Formula, Method, Remark, Result
insertion RhH(CO)4(g) + SiCl2(g) → Rh(SiHCl2)(CO)4(g), transition-state theory with Eckart tunneling on ωB97M-V//ωB97X-D3(BJ), this method missed its lab check on rates; may be far slower at low pressure, common logarithm of the limiting high-pressure reaction probability per collision at 100 °C -15.3; common logarithm of the limiting high-pressure reaction probability per collision at 200 °C -13.2; common logarithm of the limiting high-pressure reaction probability per collision at 300 °C -11.9; common logarithm of the limiting high-pressure reaction probability per collision at 400 °C -10.9
vapor-phase oxidative addition (OA) step MoBr4 + CH3CH2I → Mo(C2H5)Br4I, transition-state theory with Eckart tunneling on ωB97M-V//ωB97X-D3(BJ) (ωB97X-V for some structures), "this method missed its lab check on rates; spin-contaminated; needs a change of spin, so may be far slower; may be far slower at low pressure; a path in another spin may be far faster; backside and radical paths weren't searched", log10 of the per-collision reaction probability for the singlet pathway at 100 °C in the high-pressure limit -31.5; log10 of the per-collision reaction probability for the singlet pathway at 200 °C in the high-pressure limit -26.0; log10 of the per-collision reaction probability for the singlet pathway at 300 °C in the high-pressure limit -22.4; log10 of the per-collision reaction probability for the singlet pathway at 400 °C in the high-pressure limit -19.8
the gas-phase protolysis Al(C2H5)3 + CH3C(O)OH → Al(CH3C(O)O)(C2H5)2 + C2H6, transition-state theory with Eckart tunneling on ωB97M-V//ωB97X-D3(BJ), "this method missed its lab check on rates; in ωB97M-V at 300 °C it's limited by collisions, so only an upper bound; overstated, as the saddle lies below the reactants", common logarithm of the limiting high-pressure reaction probability per collision at 100 °C 0.0; common logarithm of the limiting high-pressure reaction probability per collision at 200 °C 0.0; common logarithm of the limiting high-pressure reaction probability per collision at 300 °C 0.0; common logarithm of the limiting high-pressure reaction probability per collision at 400 °C -0.2
gas-phase abstraction MoH2(EtCp)2 + H → MoH2(cyclo[C(CHCH3)CHCHCHCH])(EtCp) + H2, transition-state theory with Eckart tunneling on ωB97M-V//ωB97X-D3(BJ), not checked against measurements, common logarithm of the limiting high-pressure reaction probability per collision at 100 °C -5.8; common logarithm of the limiting high-pressure reaction probability per collision at 200 °C -5.1; common logarithm of the limiting high-pressure reaction probability per collision at 300 °C -4.6; common logarithm of the limiting high-pressure reaction probability per collision at 400 °C -4.3
MoCl4 + PH3 → Mo(PH2)Cl3 + HCl (gas-phase protonolysis), transition-state theory with Eckart tunneling on ωB97M-V//ωB97X-D3(BJ), this method missed its lab check on rates, common logarithm of the limiting high-pressure reaction probability per collision at 100 °C -17.0; common logarithm of the limiting high-pressure reaction probability per collision at 200 °C -14.3; common logarithm of the limiting high-pressure reaction probability per collision at 300 °C -12.4; common logarithm of the limiting high-pressure reaction probability per collision at 400 °C -11.0
the gas-phase protolysis IrF6 + CH3CH2OH → Ir(CH3CH2O)F5 + HF, transition-state theory with Eckart tunneling on ωB97M-V//ωB97X-D3(BJ), this method missed its lab check on rates; strong spin-orbit coupling is left out, common logarithm of the limiting high-pressure reaction probability per collision at 100 °C -13.0; common logarithm of the limiting high-pressure reaction probability per collision at 200 °C -11.0; common logarithm of the limiting high-pressure reaction probability per collision at 300 °C -9.6; common logarithm of the limiting high-pressure reaction probability per collision at 400 °C -8.6
gas-phase protolysis MnCp2 + CH3C(O)OH → Mn(CH3C(O)O)Cp + CpH, transition-state theory with Eckart tunneling on ωB97M-V//ωB97X-D3(BJ), this method missed its lab check on rates; a ground state's spin is unsure, common logarithm of the limiting high-pressure reaction probability per collision at 100 °C -5.3; common logarithm of the limiting high-pressure reaction probability per collision at 200 °C -5.3; common logarithm of the limiting high-pressure reaction probability per collision at 300 °C -5.2; common logarithm of the limiting high-pressure reaction probability per collision at 400 °C -5.2
the gas-phase protolysis SiH3F + H2 → SiH4 + HF, transition-state theory with Eckart tunneling on ωB97M-V//ωB97X-D3(BJ), this method missed its lab check on rates, common logarithm of the limiting high-pressure reaction probability per collision at 100 °C -36.2; common logarithm of the limiting high-pressure reaction probability per collision at 200 °C -29.2; common logarithm of the limiting high-pressure reaction probability per collision at 300 °C -24.6; common logarithm of the limiting high-pressure reaction probability per collision at 400 °C -21.3